{"compound": "Pt₄Co₄Si₃Ge", "space_group": "Pm", "method": "DFT (r2SCAN)", "average DOS within approximately ±0.4 eV of the Fermi level [states/eV per atom]": 0.432, "electron spin polarization in an energy window around EF [%]": -21.81, "largest atomic spin magnetic moment [μ_B]": 1.479}